BaO8P2Ti [No. 164] by PBEsol => formation energy -2.80 eV/atom
In2GaAl3As6 [P-4m2] by PET-OMAD-S+D3(BJ) (machine-learned potential) => formation energy -0.25 eV/atom
At2KNaSe6 [No. 146] by LDA (remark: doubtful: it includes the strain energy of another functional's geometry) => formation energy -0.20 eV/atom
MgCd3Pb2O8 (magnesium cadmium lead oxide) [No. 166] by r2SCAN => formation energy -1.35 eV/atom
intermetallic LaEr2Ga [No. 123] by MACE-MPA-0 (machine-learned potential) => formation energy -0.30 eV/atom
ZrSn3Te8 (zirconium tin telluride) [No. 166] by r²SCAN+D3(BJ) => formation energy -0.33 eV/atom
ordered VGe0.5Si1.5 [No. 38] by r²SCAN+rVV10 => formation energy -0.31 eV/atom
C3HfSi2 [No. 156] by MS1 => formation energy -0.11 eV/atom